Computed values

| crystal | system | functional | remark | additional specific resistance due to the solute [fΩ m²] | resistance–area product (RA) [fΩ m²] | mean electron reflection probability [%] | conductance per area from the Landauer formula [×10¹⁵ S/m²] |
|---|---|---|---|---|---|---|---|
| Ru at the Σ9 symmetric tilt GB in bcc W with boundary plane (114) and tilt axis [1-10] | substituting for W, 1.17 solute atoms per nm² | LAK + Landauer transport | the same calculation in r2SCAN missed its lab check on pure metals' clean boundaries; may not be converged | 0.030 | 1.57 | 54.6 | 0.3474 |